PET-MAD-S 1.6 (machine-learned potential) run on C2 Cl1 F1 La2 N4 (space group Pm, monoclinic) finished: bulk modulus B0 = 75 GPa